According to HSE06 hybrid DFT, CaF2-type iron disilicide (-0.5% biaxial strain in the (111) plane) has a mean density of states in a window of roughly ±0.2 eV centred on E_F of 0.659 states/eV per atom, a mean Fermi speed of 5.465 10⁵ m/s, a total energy per atom referenced to zero strain of -0.362 meV/atom and an avg. in-plane stress (+ = tension) of 0.584 GPa.
According to DFT-LDA, Sr6S5Se (C2/m, no. 12) (+1.5% biaxial strain in the (001) plane) has a calculated band-gap energy of 2.22 eV.
At the HSE06+D3(BJ) level, ordered EuGa0.5Al0.5 (R3m, no. 160) shows a mean density of states in a window of roughly ±0.2 eV centred on E_F of 0.367 states/eV per atom, a degree of spin polarisation around E_F of -20.01 % and a largest atomic spin magnetic moment of 7.170 μB.
According to r2SCAN meta-GGA, CdCu4O5 (I-4m2, no. 119) (remark: without LO-TO splitting) has a highest-frequency Γ mode without LO–TO splitting of 457 cm⁻¹.